DFT results

BaSrTi2O6 (space group No. 123), uniaxially strained by +1.5% along [001] | DFT (PBE) | effective mass of electrons 0.60 m₀